F-43m CdTe(110) on Fm-3m CdF2(110), fit 2 | r2SCAN+rVV10 | work of separation (WoS): 0.452 J/m2 | minimum atom–atom distance between film and substrate: 2.19 angstrom | interface dipole: 1.02 eV
tetragonal TiSb2(101)/rhombohedral As(0001) stack | r2SCAN+rVV10 | work of separation (WoS): 0.706 J/m2 | minimum atom–atom distance between film and substrate: 2.71 angstrom | work function of the film minus that of the substrate: -0.0313 eV
tetragonal ScVO4(110)/TiO2(100) (P42/mnm) stack, fit 2 | r2SCAN+rVV10 | work of separation (WoS): 1.65 J/m2 | minimum atom–atom distance between film and substrate: 1.79 angstrom | interface dipole: -0.137 eV
(1 0 1)-oriented chalcopyrite BeGeAs2 surface | r2SCAN+rVV10 | γ_surf: 1.1 J/m2